DFT-HSE06 predicts that an O atom (bonded to 2 Si at 1.58 to 1.69 Å with an angle of 145°; 2.2 Å from the defect's centre; 0.9 Å into the amorphous SiO2 from the interface at the C face (000-1) of 4H-SiC) at interstitial H (charge -1; 0.2 Å into the amorphous SiO2 from the interface at the C face (000-1) of 4H-SiC) in a stack of nitrided SiO₂ on the (0001) and (000-1) faces of 4H-SiC (remark: one small model of the interface; atoms move off their sites) has a q_IAO(O) in the ground state of -0.93 e.

DD-r²SCAN predicts that a Cr-for-B substitution in c-BN (net spin 4 μB at charge -1 and 5 μB at charge -2) has a ΔQ (-1/-2) of 0.47 amu^½ Å and a maximum displacement of any atom between the q = -1 and q = -2 geometries of 0.07 angstrom.

r²SCAN+rVV10 gives the reaction 1/2 N2(g) → N(surface) on Nb(110) slab, initially bare, with N surface coverage of 3.3 atoms per square nanometre (0.92 nm² cell) (remark: this method missed its lab check) a mean differential reaction energy over the range from zero to this coverage of -3.12 eV and an average reaction energy from 1.1 per nm² to this coverage of -3.08 eV.

B2GP-PLYP-D3(BJ)//ωB97X-D3(BJ) predicts that the gas-phase dissociative ionization e⁻ + LaCl3(NMe3) → LaCl3⁺ + NMe3 + 2 e⁻ (remark: not checked against measurements) has a thermodynamic threshold energy at 0 K of 11.76 eV.

r²SCAN+rVV10 gives the reaction AlMe3 → AlMe2* + Me* (dissociative adsorption) on pristine Cu(100) surface (1.01 nm² cell) (remark: the saddle may be that of another motion) a R(Al-C) in the transition-state geometry, bond broken of 3.29 angstrom and a lower bound on the magnitude of the imaginary frequency at the transition state of 79 cm⁻¹.

optB88-vdW on rev-vdW-DF2 geometries gives an ordered monolayer of the carboxylic acid C5H10O2 (R-COOH → RCOO* + ½ H2, R = butyl) on bare NiAl(110) (3.46 molecules per nm², 2 per cell) (remark: not checked against measurements; noisy by about 0.05 eV) a work function of the surface without the monolayer of 4.88 eV.

r²SCAN+rVV10//rev-vdW-DF2 gives the reaction Al(CH₃)₂Cl* → Al(CH₃)Cl* + CH₃* on Al/Ir-terminated IrAl(110) precovered with 2.9 PF₃ per nm² (1.02 nm² cell) (remark: the same calculation in rev-vdW-DF2 missed its lab check on clean surfaces' barriers; the saddle has no imaginary mode on a rigid slab) a transition-state level on the energy profile, with the gas-phase reactant as zero of -1.87 eV.

BEEF-vdW on rev-vdW-DF2 geometries gives an ordered monolayer of C6H6O (R-OH → RO* + ½ H2, R = phenyl) on clean TiN(100) (remark: this kind of calculation missed its lab check; at one density or more, a ring has leant over, and binds through its carbons) an optimal packing density among 3.2, 3.74 and 4.48 (lowest energy per molecule) of 3.20 molecules/nm².

HSE06 on r²SCAN+rVV10 geometries predicts that layered hexagonal (held flat) GaN with Zn on 25% of the cation sites and W on 8.33% of the cation sites (stress-free, one quasi-random Ga32Zn12W4N48 cell) (remark: not checked against measurements) has a valence-band-edge shift from the wurtzite phase, referenced to the anions of 0.25 eV and a CBM offset from the wurtzite phase with alignment at the anions of -0.45 eV.

r²SCAN+rVV10 gives a surface Y atom (bonded to 5 O, and to O of the adsorbate; 1.5 Å below the adsorbate-free surface's top heavy atom; one of 2 alike) beside reacted acetic acid (split into C2H3O2 (on Y) and H (on O)) on hydroxylated bixbyite Y2O3(111), with 3.1 bridging OH per nm² (coverage 0.52 per nm²) (remark: other products may be lower) a shortest Y–O bond of 2.17 angstrom, a maximum Y–O bond length of 2.48 angstrom and a surface–adsorbate Y–O bond length of 2.39 angstrom.

r²SCAN+rVV10 gives indium- and fluorine-doped TiO₂ anatase (1 In in place of titanium and 1 F in place of oxygen in 16 formula units) (lowest arrangement found, stress-free, space group Pmm2) (remark: not checked against measurements) an effective coordination number of In of 5.8, a maximum displacement d_max of In from its ideal site of 0.01 angstrom, a maximum displacement d_max of O from its ideal site of 0.28 angstrom and a maximum displacement d_max of F from its ideal site of 0.41 angstrom.

binary-encounter-Bethe (BEB) theory on G0W0 levels//ωB97X-D3(BJ) gives gaseous TeOBr2 (name: dibromooxotellurium) (remark: not checked against measurements) a Maxwellian EII rate coefficient at kT_e = 2 eV of 3.9e-16 m³/s, a Maxwellian EII rate coefficient at kT_e = 3 eV of 3.4e-15 m³/s, a Maxwellian EII rate coefficient at kT_e = 5 eV of 2.2e-14 m³/s and a Maxwellian EII rate coefficient at kT_e = 10 eV of 1.1e-13 m³/s.

PBEsol ΔSCF on r²SCAN+rVV10 geometries gives a surface Co atom (bonded to 9 Co, and to O and C of the adsorbate; 0.1 Å above the adsorbate-free surface's top heavy atom; one of 3 alike) beside intact adsorbed W(CO)6 on adsorbate-free Co(0001) (coverage 1.19 per nm²) (remark: its lab check passed, but had no case like this; its calibration, in a metal, may not carry over; at best metastable, as a reacted form is lower; about the mean of a spin-split line) a Co 2p3/2 binding energy (referenced to the Fermi level, calibrated to one measured line) of 778.16 eV.

DD-r²SCAN gives a complex of a Mg-for-Si substitution and a N-for-C substitution in 4H-SiC (in its lowest form at each charge) (remark: not checked against measurements) a V_rel (q = -1, E_F = VBM) of 4.4 Å³, a trace of the relaxation volume tensor for q = -1, E_F at the CBM of 3.9 Å³, a dΔE_f/dε for (001) in-plane biaxial strain (positive in tension), q = -1, ε_F = 0 at the VBM of -109 meV/%, a lowest slope of formation energy vs. tensile strain among defect orientations, uniaxial stress along [100], charge -1, Fermi level at the valence band maximum of -49 meV/% and an upper limit over orientations of the formation energy vs. tensile strain slope, uniaxial stress along [100], charge -1, Fermi energy at the valence band edge of -33 meV/%.

DD-PBE0 on HSE06 geometries gives Nb on Zr's site next to a vacancy of O in monoclinic ZrO2 in P21/c (charge -1, spin 1, on the O site with 4 Zr at a mean 2.21 Å, about C1 symmetry, nucleus: Nb with 6 O at 2.12 to 2.27 Å, part of the defect and with the most spin) a spin density integrated over the atom's Voronoi cell of 1.442 electrons.

HSE06 on r²SCAN+rVV10 geometries gives rock salt ZnO with S on 2.08% of the anion sites (stress-free, Zn48O47S cell) (remark: not checked against measurements) a valence-band-edge shift from the wurtzite phase, referenced to the anions of 0.13 eV and a CBM offset from the wurtzite phase with alignment at the anions of 0.23 eV.